Calculated properties

## Ga2AlSb3 (Cmc21), (100) surface plane, 6.5 Å film
r2SCAN+D3(BJ)-ATM results
electron affinity: 4.35 eV

## ordered SnS1.5Te0.5, Sb substitutional on S (Sb(S)) (site 2 of 3) in a sheet, 1 in 18
DFT-PBEsol results
substitution energy: 1.29 eV

## Ga4Al2PAs5 (R3)
DFT-PBEsol results
hole mass (harmonic mean over directions): 0.179 m_e

## Nb2TiVO8 (Cmmm)
hybrid DFT (HSE06) results
density of states within about 0.4 eV of the Fermi level: 0.184 states/eV per atom
spin polarisation near the Fermi level: 63.87 %
largest spin moment on one atom: 1.726 μB